Computed values

β-Si3N4(0001) (NH2: 6.0 nm⁻², NH: 6.0 nm⁻²), band of the rock of NH2 bonded to Si (one mode per cell) at the reacting site after the step N-HfCl3* + NH3 → N-HfCl2(NH2)* + HCl (earlier: HfCl4 binds at N-H and loses Cl as HCl), 1.5 nm² surface cell by PBEsol (remark: not checked against measurements; the product may have lower forms; less sure, as it couples to atoms that were held; rough, from few k-points) -> integrated IR absorption intensity per cell, summed over both in-plane polarisations 19 km/mol
AlN (wurtzite), Ca content 12.5% and Si content 12.5% of cation sites, relaxed lattice parameters and positions (zero stress), one Al36Ca6Si6N48 SQS, no configurational averaging by HSE06 (remark: the same calculation in r2SCAN+rVV10 missed its lab check) -> ε∞,⊥ 4.31, ion-clamped dielectric constant parallel to c 4.42
S in place of one Co atom in the top plane of the ferromagnetic Co(0001) surface by rev-vdW-DF2 (remark: this method missed its lab check on pure metals) -> E_sub (S vs. H2S(g) − H2(g), Co vs. FM solid Co) -1.24 eV, segregation energy E_seg with respect to the same type of site at a depth of 4.0 Å (negative if this site is favoured) -1.74 eV
amorphous SiO2 with 4.1×10¹⁴ OH/cm², reaction Mo(cht)(CO)3 → Mo(cht)(CO)2* + CO (Mo(cht)(CO)3 = tricarbonyl(cycloheptatriene)molybdenum) at a full inhibitor layer of bis(dimethylamino)dimethylsilane (bound by SiMe2(NMe2)2 + H* → SiC4H12N* + C2H7N; 2.1 per nm²), less one molecule per cell,, surface cell area 1.45 nm² by optB88-vdW//r2SCAN+rVV10 (remark: not checked against measurements; one patch of a glass that a learned potential made; the reference layer relaxed to a lower form; the slab has a lower form) -> E(adsorbed products) − E(separated reactants) 0.61 eV
gas-phase dissociative electron attachment e⁻ + Al(vinyl)Cl → AlCl⁻ + C2H3 by PBE0-D3(BJ)//ωB97X-D3(BJ) (remark: not checked against measurements) -> 0 K thermochemical limit for the reaction 1.61 eV
Si(111):H (1 H per top Si), etch step (*Si)GeHCl2 + HF(g) + H2O(g) → *SiH + GeHCl2F(g) + H2O(g) (HF breaking the last Ge-Si back bond, with H2O as the proton's relay), cell area 1.15 nm² by rev-vdW-DF2//r2SCAN+rVV10 (remark: not checked against measurements) -> ΔE_ads of the co-adsorbed reactant pair (negative if favorable) -0.82 eV, reaction energy from separated reactants to separated products 0.15 eV, energy of reaction from infinitely separated reactants to surface-bound products prior to desorption -0.33 eV, energy required to desorb both gaseous products 0.47 eV
reaction Rh(cyclo[CH2CH2CHCHCH2CHCHCH])(acac)* → Rh(acac)* + cyclo[CH2CH2CHCHCH2CHCHCH]* on Rh(211), acac: acetylacetonate by harmonic transition-state theory on r2SCAN+rVV10//rev-vdW-DF2 (remark: the same calculation in rev-vdW-DF2 missed its lab check on barriers; the slab's lower magnetic state isn't used) -> log₁₀ of the forward rate constant kf (s⁻¹) at 200 °C 7.2, log₁₀ of the forward rate constant kf (s⁻¹) at 300 °C 8.2, log₁₀ of the forward rate constant kf (s⁻¹) at 400 °C 8.8, base-10 logarithm of the per-site reverse rate constant in s⁻¹ at 300 °C and unit coverages 6.5
porous organosilicate glass (SiCOH) with a CH3:Si ratio of 2:3 (Si27C18O45H54 model), reaction Si-CH3 + HF → Si-F + CH4 of one molecule with one Si-CH3 bond, attack on Si bonded to 3 O and 1 C, cleaving one typical 1.83 Å bond to C that carries 3 H and 1 Si, at 110°, 110° and 112° to that bond by r2SCAN+rVV10 (remark: barely checked against measurements; the glass is a bond-switching model; probably about 0.2 eV too low, to judge by coupled cluster on molecules) -> transition-state energy relative to the gas-phase molecule and pristine glass 1.42 eV, ETS − E(lowest state of the molecule beside the bond) 1.86 eV
gaseous CoEt(CO)3, name: tricarbonyl(ethyl)cobalt by ωB97X-D3(BJ) -> shortest center-to-ligand Co-C distance 1.786 Å, longest centre–ligand distance r_max(Co–C) 1.953 Å, smallest ∠(C–Co–C) 90 °, maximum C–Co–C valence angle 164 °
BaF2(111) surface, reaction Ba* + 2 F* + Hacac(g) → Ba vacancy + BaF(acac)(g) + HF(g) at a top Ba atom (originally bonded to 7 F), 1.48 nm² supercell by RPBE//r2SCAN+rVV10 (remark: r2SCAN+rVV10 missed its lab check on which materials etch) -> overall reaction energy per atom removed 4.16 eV
amorphous InGaZnO4 with a low mass density of 5.24 g cm⁻³, O atom (bonded to 2 In and 1 Ga; 3.96 Å from the defect) at an O vacancy (charge +2; the missing O was bonded to 1 In, 1 Ga and 1 Zn; nearest metals Zn at 2.2 Å, Ga at 3.0 Å, Zn at 3.4 Å, In at 3.4 Å and Zn at 3.4 Å) by r²SCAN (remark: not checked against measurements; a learned potential made the glass; the structure isn't a minimum in HSE06; includes a lasting rearrangement of the glass; without the cell's charged background, about 0.2 eV higher per unit of positive charge; with the core hole its sign may differ) -> initial-state O 1s binding energy relative to the average for oxygen in the defect-free film -0.18 eV, initial-state ΔBE(O 1s) vs. the same atom without the defect -0.14 eV
amorphous multicomponent oxide with In, Ga and Zn cations in a mole ratio of 10:1:1, O atom (bonded to 2 In and 1 Zn; to 3 In and 1 Zn without the defect; 2.30 Å from the defect) at an O vacancy (charge +2; the missing O was bonded to 3 In and 1 Zn; nearest metals In at 2.5 Å, In at 2.5 Å, In at 2.6 Å, Zn at 2.7 Å and In at 3.3 Å) by LAK on r2SCAN geometries (remark: such values missed their lab check; a learned potential made the glass) -> ¹⁷O NMR quadrupolar coupling parameter C_Q 4.27 MHz
an isolated pair of neutral Y and In atoms, lowest electronic state found, relative to the separate atoms by scalar-relativistic PBE0 (remark: not checked against measurements) -> E_int at R = 0.7 Å 958.1 eV, E_int at R = 0.8 Å 574.0 eV, E_int at R = 0.9 Å 351.4 eV, E_int at R = 1 Å 223.6 eV, E_int at R = 1.1 Å 147.3 eV, E_int at R = 1.2 Å 99.38 eV
GaN, gallium-site gold (AuGa), 1 × 10^20 defects per cm^3, each with charge +1 and 3 unpaired electrons, no phonon scattering by free carriers by r2SCAN + T-matrix and Boltzmann transport (remark: this method missed its lab check on dopants that give free carriers; the defect's scattering is probably a little low; leaves out scattering by the defect's spin or reorientation) -> defect contribution to the mean phonon scattering rate at 1 THz 0.34 ns⁻¹, defect contribution to the mean phonon scattering rate at 1.5 THz 4.3 ns⁻¹, defect contribution to the mean phonon scattering rate at 2 THz 150 ns⁻¹, defect contribution to the mean phonon scattering rate at 3 THz 48 ns⁻¹, defect contribution to the mean phonon scattering rate at 4 THz 36 ns⁻¹, defect contribution to the mean phonon scattering rate at 6 THz 56 ns⁻¹
Si0.5Ge0.5(100)-2×1 with one H per dimer atom, post-replacement of 0.8 H/nm² with F, 1.23 nm² supercell by r2SCAN+rVV10 (remark: one random arrangement of the alloy) -> number of cleaved back bonds in the supercell 0.0
adlayer of Cp on Al-terminated γ-TiAl(110), supercell area of 1.83 nm² by rev-vdW-DF2 (remark: not checked against measurements; the surface itself rearranges; at best metastable in rev-vdW-DF2; a forced packing, past saturation) -> integral formation energy per adsorbate at 5.5 nm⁻², CH4(g)/H2(g) references 6.22 eV